Crystal  Theory  net change in energy since the start [eV]
HfO2: monoclinic HfO2 with 1 C and 2 F added, structure df022f  Ours   (PBEsol)  -0.67
Al2O3: α-Al2O3 with 1 Cl and 1 N added, and 3 O removed, structure a83b89  Ours   (PBEsol)  -0.26
Si: the Si(001) surface with 1 Sb, 1 Si and 3 H added, structure bc8753  r2SCAN  -0.45
SiO2: α-quartz with 2 F and 2 H added, and 1 O removed, in charge state +2, structure 2bf500  Ours   (PBEsol)  -0.42
Cu: the Cu(111) surface with 1 F and 2 S added, structure 42935e  r2SCAN  -0.32
In2O3: In2O3 with 2 F and 1 H added, in charge state −1, structure 46a398  Ours   (PBEsol)  -0.58
GaAs: GaAs with 2 N and 1 O added, and 1 As removed, in charge state +1, structure daaf36  Ours   (PBEsol)  -1.45
MoS2: monolayer MoS2 with 3 H added and 1 S removed, structure 1e426b  Ours   (PBEsol)  -1.46
SiC: 4H-SiC with 1 N and 1 H added, structure 9fb516  Ours   (PBEsol)  -2.76
GaN: GaN with 2 Ga and 1 Mg added, in charge state +2, structure 6f75db  Ours   (PBEsol)  0.00
Ge: germanium with 1 F and 1 Ge added, in charge state +1, structure e71005  Ours   (PBEsol)  -1.11
Ru: the Ru(0001) surface with 1 C and 3 O added, structure 2096e6  r2SCAN  -0.77
MgO: MgO with 2 B and 1 N added, and 1 Mg and 1 O removed, in charge state +1, structure bf80e2  Ours   (PBEsol)  2.52
ZrO2: monoclinic ZrO2 with 1 C and 1 Y added, and 1 Zr removed, in charge state −1, structure 4ad6f3  r2SCAN  -0.20